Computed values

MgTiCl6 [R-3] | HISS | calculated band gap 3.77 eV
rhombohedral ZrAl₂CaO₆ [R32, rhombohedral] | HSE | calculated band gap 5.34 eV
Cs2AuBi [Cmcm], +3% biaxial strain in the (001) plane, other dimensions held | HSE | calculated band gap 1.14 eV
hexagonal Al₃Pt₂Ce [P6/mmm, hexagonal], lattice fixed to that of CeNi₂Al₃ | HSE | calculated band gap 0.00 eV
monoclinic Mn₂VZrHf₂Si₄ [Cm, monoclinic], +0.8% uniaxial deformation along [010] | GGA-PBEsol | calculated band gap 0.00 eV
monoclinic ordered Cu₂Zn₀.₅Hg₀.₅SnSe₃Te [Cm, monoclinic] | WC | calculated band gap 0.00 eV
tetragonal ZrCuP₂ [P4/nmm, tetragonal], 6 GPa | HSE | calculated band gap 0.00 eV
Sr2Ni2SnSi3 [Cm] | HISS | calculated band gap 0.00 eV
monoclinic C₂H₈CaN₂O₄Te₂ [P2₁/c, monoclinic], 8 GPa | revM11 | calculated band gap 8.95 eV
Mg3PbZn2S6 [P1], on the lattice of Mg3HgZn2S6 | evGW@r2SCAN | calculated band gap 3.05 eV
rhombohedral MgLiSeH [R-3m, rhombohedral] | PBEsol0 | calculated band gap 4.20 eV
In3GaO [Pm-3m] | GGA-PBEsol | calculated band gap 0.00 eV
orthorhombic HgLi₂GeS₂Se₂ [Fmm2, orthorhombic], -1% biaxial strain parallel to (001) | DSH | calculated band gap 2.69 eV
monoclinic C₄HP₅ [P2₁/c, monoclinic] | LDA (remark: doubtful: a missing or small moment may come from starting with too little spin, or none) | calculated band gap 0.00 eV
rhombohedral SnSiC₃ [R3m, rhombohedral] | rMS-RPBEl | calculated band gap 0.00 eV
Pt7Ni [Fm-3m], -2% uniaxial strain along [111] | HSEsol | calculated band gap 0.00 eV
monoclinic Al₂NiCo [P2₁/m, monoclinic] | HSE | calculated band gap 0.00 eV
NiV2S4 [C2/m] | PBEsol+SOC | calculated band gap 0.00 eV
orthorhombic Hf₃KO₂ [Immm, orthorhombic] | HSE | calculated band gap 0.00 eV
GdO2 [C2/m] | HISS | calculated band gap 6.02 eV
tetragonal Al₂CuPSe₂ [I-4m2, tetragonal] | HISS | calculated band gap 2.42 eV
tetragonal Ti₂Ca₂As₂OCl₂ [I4/mmm, tetragonal], -0.75% biaxial strain parallel to (001) | HSE | calculated band gap 0.00 eV
orthorhombic SnAg₂SSe₂ [Cmc2₁, orthorhombic], shear strain of +1.12% between the [010] and [100] directions | GGA-PBEsol | calculated band gap 0.00 eV
monoclinic C₂₀H₈Cl₄N₂ [P2₁/c, monoclinic], 4 GPa | rVV10 | calculated band gap 0.23 eV
rhombohedral Co₉WTa₂ [R3m, rhombohedral], +1.5% (10-10) biaxial strain, out-of-plane dimension fixed | r²SCAN | calculated band gap 0.00 eV
SrY3Mg4 [P4/mmm], on the lattice of SrCa3Mg4 | HISS | calculated band gap 0.00 eV
cubic FeAc₂NaSe₆ [Fm-3m, cubic] | PBEsol+SOC | calculated band gap 0.00 eV
orthorhombic VSe₅ [Cmcm, orthorhombic], non-spin-polarized | HSE06+D3(BJ) | calculated band gap 0.00 eV
monoclinic ordered Mg₀.₂₅Hg₀.₂₅Zn₀.₅Te₀.₂₅Se₀.₇₅ [Cm, monoclinic] | HSE | calculated band gap 1.74 eV
hexagonal YCaSe₂ [P6₃/mmc, hexagonal] | GGA-PBEsol | calculated band gap 0.00 eV
monoclinic CHN₅O₃ [Cc, monoclinic] | DD-r2SCANH | calculated band gap 7.03 eV
tetragonal Ir₆CrHf [P4/mmm, tetragonal] | HSE | calculated band gap 0.00 eV